Calculated properties

With ωB97M-V//r2SCAN+rVV10, we obtain for SiBr4 adsorbed on hydroxylated monoclinic HfO2(-111), with 2.3 terminal OH and 2.3 bridging OH per nm² (coverage 0.76 per nm², reacted: split into SiBr3 (on Hf and O) and Br (on Hf), 1 Br-Si bond opened) (remark: not checked against measurements; other products may be lower) an adsorption energy of the reacted state relative to the gas-phase molecule (negative if exothermic) of -2.89 eV.
Calculations on SiCl4 adsorbed on bare Ru(10-10) (coverage 1.09 per nm², reacted: split into SiCl2 (on Ru) and 2 × Cl (on Ru), 2 Si-Cl bonds opened) with r2SCAN+rVV10 (remark: this method missed its lab check; other products may be lower) yield an adsorption energy of the reacted state relative to the gas-phase molecule (negative if exothermic) of -4.68 eV.